Computed values

Rb2Sn3Te5 [C2/m] / PET-MAD-S 1.6 (machine-learned potential) / formation energy: -0.6 eV per atom
Cu6PbWS8 [F-43m] / r²SCAN / formation energy: -0.4 eV per atom
Mg2N [#166] / rev-vdW-DF2 / formation energy: -0.5 eV per atom
Ag8Al [#139] / HSE / formation energy: 0.0 eV per atom
Li8Ga [#139] / HSE (remark: doubtful: it includes the strain energy of another functional's geometry) / formation energy: -0.1 eV per atom
Sc3Pd2Ag [#123] / HSE (remark: doubtful: it includes the strain energy of another functional's geometry) / formation energy: -0.8 eV per atom
VIr4Fe3 [#139] / DFT-LDA (remark: not the ground state; doubtful: it includes the strain energy of another functional's geometry) / formation energy: -0.1 eV per atom
TiPdNi4 [#216] / AM05 (remark: doubtful: it includes the strain energy of another functional's geometry) / formation energy: -0.3 eV per atom
A15 Nb3Ir / r²SCAN / formation energy: -0.5 eV per atom
CrMoFe2As4 [#6] / vdW-DF2 (remark: doubtful: it includes the strain energy of another functional's geometry) / formation energy: 0.1 eV per atom
TaCoNi2Al4 [P4/mmm] / MS-PBEl (remark: doubtful: it includes the strain energy of another functional's geometry) / formation energy: -0.4 eV per atom
Pb2ZrO6 [P-3m1] / r²SCAN / formation energy: -1.8 eV per atom
Mn3NP [#63] / GGA-PBEsol / formation energy: -0.5 eV per atom
Pd6Ni2AuSn3 [C2/m] / BLYP (remark: doubtful: it includes the strain energy of another functional's geometry) / formation energy: -0.1 eV per atom
LaMnSiN [#129] / r²SCAN (remark: doubtful) / formation energy: -1.0 eV per atom
TaRhCoZn [#216] / BLYP (remark: doubtful: it includes the strain energy of another functional's geometry) / formation energy: -0.3 eV per atom